Q: What does PET-OMAD-S (machine-learned potential) give for RuPd5GeSi2 (No. 38) (remark: without LO-TO splitting)?
A: The top zone-centre optical mode is 382 cm⁻¹.